Crystal  Symmetry  Method  Net moment per magnetic atom with spins free to turn [μB]
manganese iron chromium oxide (Mn2FeCr3O8)  R-3m  r²SCAN+U  0.00